an unsupported ($\bar{1}$11) nanosheet comprising 6 cationic layers of m-Hf$_{0.5}$Zr$_{0.5}$O$_{2}$ (P21/c) (Hf and Zr in alternate planes, with 2 H2O taken up on each face, doped with 1 Ti for Hf per 44 Å² cell, dopants in the second cation layer at the face with the higher vacuum level before doping) was studied in r2SCAN+rVV10 (remark: this method missed its lab check), where its segregation energy from the film's middle (negative if favorable) equals -0.016 eV per Ti.